DFT results

chlorine–calcium neutral-atom pair in isolation, lowest-energy spin-unrestricted solution found by scalar-relativistic PBE0 (remark: unlike r2SCAN's) → Nα − Nβ at R = 1 Å 1
an isolated pair of neutral Kr and I atoms, lowest electronic state found, spin-unrestricted by scalar-relativistic r2SCAN → Nα − Nβ at R = 0.7 Å 1, Nα − Nβ at R = 0.8 Å 1, Nα − Nβ at R = 0.9 Å 1, Nα − Nβ at R = 1 Å 1, Nα − Nβ at R = 1.1 Å 1, Nα − Nβ at R = 1.2 Å 1
an isolated pair of neutral Rb and Xe atoms, lowest electronic state found, spin-unrestricted by scalar-relativistic ωB97M-V (remark: unlike r2SCAN's) → Nα − Nβ at R = 0.5 Å 3, Nα − Nβ at R = 1.1 Å 1
an isolated pair of neutral Mg and Sc atoms, lowest electronic state found, spin-unrestricted by scalar-relativistic Hartree-Fock (remark: unlike r2SCAN's) → Nα − Nβ at R = 0.8 Å 5, Nα − Nβ at R = 1.4 Å 1, Nα − Nβ at R = 1.5 Å 1, Nα − Nβ at R = 1.6 Å 1, Nα − Nβ at R = 2.2 Å 1, Nα − Nβ at R = 2.4 Å 1
aluminum–tungsten neutral-atom pair in isolation, lowest-energy spin-unrestricted solution found by scalar-relativistic Hartree-Fock (remark: unlike r2SCAN's) → Nα − Nβ at R = 0.6 Å 3, Nα − Nβ at R = 0.7 Å 3, Nα − Nβ at R = 0.8 Å 3, Nα − Nβ at R = 0.9 Å 3, Nα − Nβ at R = 1.6 Å 5, Nα − Nβ at R = 1.8 Å 5
xenon–lanthanum neutral-atom pair in isolation, lowest-energy spin-unrestricted solution found by scalar-relativistic PBE0 (remark: unlike r2SCAN's) → Nα − Nβ at R = 0.9 Å 1, Nα − Nβ at R = 1.4 Å 1, Nα − Nβ at R = 3 Å 1, Nα − Nβ at R = 3.25 Å 1, Nα − Nβ at R = 3.5 Å 1, Nα − Nβ at R = 3.75 Å 1
an isolated pair of neutral P and Sc atoms, lowest electronic state found, spin-unrestricted by scalar-relativistic CCSD(T) (remark: unlike r2SCAN's) → Nα − Nβ at R = 0.7 Å 4, Nα − Nβ at R = 1.1 Å 0.00, Nα − Nβ at R = 1.2 Å 0.00, Nα − Nβ at R = 1.6 Å 2
copper–technetium neutral-atom pair in isolation, lowest-energy spin-unrestricted solution found by scalar-relativistic r2SCAN → Nα − Nβ at R = 2.2 Å 6
an isolated pair of neutral O and S atoms, lowest electronic state found, spin-unrestricted by scalar-relativistic LDA (remark: unlike r2SCAN's) → Nα − Nβ at R = 0.1 Å 0.00
an isolated pair of neutral K and Rb atoms, lowest electronic state found, spin-unrestricted by scalar-relativistic r2SCAN → Nα − Nβ at R = 2.2 Å 0.00, Nα − Nβ at R = 2.4 Å 0.00, Nα − Nβ at R = 2.6 Å 0.00, Nα − Nβ at R = 2.8 Å 0.00, Nα − Nβ at R = 3 Å 0.00, Nα − Nβ at R = 3.25 Å 0.00
neon–bismuth neutral-atom pair in isolation, lowest-energy spin-unrestricted solution found by scalar-relativistic r2SCAN → Nα − Nβ at R = 2 Å 3, Nα − Nβ at R = 2.2 Å 3, Nα − Nβ at R = 2.4 Å 3, Nα − Nβ at R = 2.6 Å 3, Nα − Nβ at R = 2.8 Å 3, Nα − Nβ at R = 3 Å 3
indium–gold neutral-atom pair in isolation, lowest-energy spin-unrestricted solution found by scalar-relativistic r2SCAN → Nα − Nβ at R = 1 Å 2, Nα − Nβ at R = 1.1 Å 2, Nα − Nβ at R = 1.2 Å 2, Nα − Nβ at R = 1.3 Å 2, Nα − Nβ at R = 1.4 Å 2, Nα − Nβ at R = 1.5 Å 0.00
xenon–thallium neutral-atom pair in isolation, lowest-energy spin-unrestricted solution found by scalar-relativistic r2SCAN → Nα − Nβ at R = 0.4 Å 3, Nα − Nβ at R = 0.45 Å 1, Nα − Nβ at R = 0.5 Å 1, Nα − Nβ at R = 0.6 Å 3, Nα − Nβ at R = 0.7 Å 1, Nα − Nβ at R = 0.8 Å 5
an isolated pair of neutral Si and Lu atoms, lowest electronic state found, spin-unrestricted by scalar-relativistic r2SCAN → Nα − Nβ at R = 0.25 Å 1, Nα − Nβ at R = 0.3 Å 1, Nα − Nβ at R = 0.35 Å 3, Nα − Nβ at R = 0.4 Å 3, Nα − Nβ at R = 0.45 Å 3, Nα − Nβ at R = 0.5 Å 3
silver–thallium neutral-atom pair in isolation, lowest-energy spin-unrestricted solution found by scalar-relativistic PBE0 (remark: unlike r2SCAN's) → Nα − Nβ at R = 1.6 Å 0.00
an isolated pair of neutral Ti atoms, lowest electronic state found, spin-unrestricted by scalar-relativistic Hartree-Fock (remark: unlike r2SCAN's) → Nα − Nβ at R = 1.8 Å 0.00
osmium–gold neutral-atom pair in isolation, lowest-energy spin-unrestricted solution found by scalar-relativistic CCSD(T) (remark: unlike r2SCAN's) → Nα − Nβ at R = 1.5 Å 1
an isolated pair of neutral Be and Au atoms, lowest electronic state found, spin-unrestricted by scalar-relativistic Hartree-Fock (remark: unlike r2SCAN's) → Nα − Nβ at R = 0.3 Å 3
argon–vanadium neutral-atom pair in isolation, lowest-energy spin-unrestricted solution found by scalar-relativistic Hartree-Fock (remark: unlike r2SCAN's) → Nα − Nβ at R = 0.3 Å 3, Nα − Nβ at R = 1.3 Å 3, Nα − Nβ at R = 1.4 Å 3, Nα − Nβ at R = 1.5 Å 3, Nα − Nβ at R = 1.6 Å 3, Nα − Nβ at R = 1.8 Å 3
an isolated pair of neutral Cd and Cs atoms, lowest electronic state found, spin-unrestricted by scalar-relativistic CCSD(T) (remark: unlike r2SCAN's) → Nα − Nβ at R = 0.5 Å 1
an isolated pair of neutral Ne and Mn atoms, lowest electronic state found, spin-unrestricted by scalar-relativistic r2SCAN → Nα − Nβ at R = 0.9 Å 1, Nα − Nβ at R = 1 Å 3, Nα − Nβ at R = 1.1 Å 3, Nα − Nβ at R = 1.2 Å 3, Nα − Nβ at R = 1.3 Å 3, Nα − Nβ at R = 1.4 Å 5
oxygen–hafnium neutral-atom pair in isolation, lowest-energy spin-unrestricted solution found by scalar-relativistic r2SCAN → Nα − Nβ at R = 0.5 Å 2, Nα − Nβ at R = 0.9 Å 2, Nα − Nβ at R = 1 Å 2
an isolated pair of neutral B and Cs atoms, lowest electronic state found, spin-unrestricted by scalar-relativistic r2SCAN → Nα − Nβ at R = 0.2 Å 0.00, Nα − Nβ at R = 0.25 Å 0.00, Nα − Nβ at R = 0.3 Å 0.00, Nα − Nβ at R = 0.35 Å 2, Nα − Nβ at R = 0.4 Å 2, Nα − Nβ at R = 0.6 Å 2
scandium–yttrium neutral-atom pair in isolation, lowest-energy spin-unrestricted solution found by scalar-relativistic r2SCAN → Nα − Nβ at R = 0.6 Å 2, Nα − Nβ at R = 0.7 Å 0.00, Nα − Nβ at R = 0.8 Å 2, Nα − Nβ at R = 0.9 Å 2, Nα − Nβ at R = 1 Å 4, Nα − Nβ at R = 1.1 Å 4
an isolated pair of neutral P and Fe atoms, lowest electronic state found, spin-unrestricted by scalar-relativistic r2SCAN → Nα − Nβ at R = 0.5 Å 3, Nα − Nβ at R = 0.6 Å 1, Nα − Nβ at R = 0.7 Å 3, Nα − Nβ at R = 0.8 Å 3, Nα − Nβ at R = 0.9 Å 1, Nα − Nβ at R = 1 Å 1
beryllium–germanium neutral-atom pair in isolation, lowest-energy spin-unrestricted solution found by scalar-relativistic r2SCAN → Nα − Nβ at R = 1.4 Å 2, Nα − Nβ at R = 1.5 Å 2, Nα − Nβ at R = 1.6 Å 2, Nα − Nβ at R = 1.8 Å 2, Nα − Nβ at R = 2 Å 2
indium–iridium neutral-atom pair in isolation, lowest-energy spin-unrestricted solution found by scalar-relativistic r2SCAN (remark: spin-contaminated, so the true ground state's may differ) → Nα − Nβ at R = 0.45 Å 0.00, Nα − Nβ at R = 0.5 Å 2
arsenic–yttrium neutral-atom pair in isolation, lowest-energy spin-unrestricted solution found by scalar-relativistic MP2 (remark: unlike r2SCAN's) → Nα − Nβ at R = 1.3 Å 0.00
aluminum–rhodium neutral-atom pair in isolation, lowest-energy spin-unrestricted solution found by scalar-relativistic r2SCAN → Nα − Nβ at R = 0.5 Å 2, Nα − Nβ at R = 0.6 Å 2, Nα − Nβ at R = 0.7 Å 2, Nα − Nβ at R = 0.8 Å 2, Nα − Nβ at R = 0.9 Å 2, Nα − Nβ at R = 1 Å 2
chromium–iron neutral-atom pair in isolation, lowest-energy spin-unrestricted solution found by scalar-relativistic MP2 (remark: less sure, as one determinant describes the pair poorly; unlike r2SCAN's) → Nα − Nβ at R = 1.4 Å 0.00, Nα − Nβ at R = 1.6 Å 4
Rb + Rb system (two neutral atoms in free space), lowest-energy spin-unrestricted solution found by scalar-relativistic r2SCAN → Nα − Nβ at R = 3.5 Å 0.00
an isolated pair of neutral Y and Ta atoms, lowest electronic state found, spin-unrestricted by scalar-relativistic MP2 (remark: unlike r2SCAN's) → Nα − Nβ at R = 1.4 Å 2, Nα − Nβ at R = 1.5 Å 2, Nα − Nβ at R = 1.6 Å 2, Nα − Nβ at R = 2 Å 0.00